First-principles data

* monoclinic Ag₃AuIn₄N₄I₄ (C2, No. 5), +2.4% uniaxial strain along [010]: PBE calculated bandgap energy 0.00 eV
* orthorhombic NbFe (Cmmm, No. 65): PBE (remark: not the ground state) DOS near E_F (about ±0.2 eV) 0.785 states/eV per atom, mean magnitude of the group velocity on the Fermi surface 4.945 10⁵ m/s, spin polarisation of the electronic states near the Fermi level 5.87 %, maximum spin magnetic moment on a single atom 1.837 Bohr magnetons
* calcite-type ZnCO₃: PBE harmonic average of the effective mass of holes over crystal directions 1.757 m_0
* LiPbP (P42/mmc): PBE bulk modulus 36 GPa
* tetragonal BaAg₂PAs (I4mm, No. 107), on the lattice of BaCu2PAs: PBEsol DOS near E_F (about ±0.2 eV) 0.453 states/eV per atom
* rhombohedral MnFeC₂O₆ (R3̄, No. 148), -1.5% biaxial strain in the (0001) plane: PBE V/N 10.1 Å3/atom
* trigonal GeSi₂ (P3m1, No. 156), -3% uniaxial strain along [0001]: Tersoff (force field) (remark: without LO-TO splitting) highest-frequency Γ mode without LO–TO splitting 531 cm^-1
* tetragonal BaSr₂Ru₃O₉ (P4/mmm, No. 123), -2% uniaxial strain along [100]: PBE lattice constant c 12.05 Å, mass density 6.655 g/cc, nearest-neighbor distance averaged over all atoms 2.139 Å, shortest bond length from Ba to its first coordination sphere 2.806 Å, maximum first-shell bond length around barium 2.905 Å
* tetragonal GeSi₅ (I4̄m2, No. 119), at 2 GPa: PET-OMAD-S (machine-learned potential) (remark: without LO-TO splitting) highest-frequency Γ mode without LO–TO splitting 505 cm^-1
* perovskite BaZrS₃ (Pnma, No. 62): PBEsol electron band mass 0.26 m_0
* MoTe₂, 2D form, +1.6% uniaxial strain in its plane, at right angles to a shortest lattice vector, other dimensions held: LDA electron affinity χ 4.04 eV
* cubic KBiHfTiO₆ (F4̄3m, No. 216): HSE03 calculated bandgap energy 2.25 eV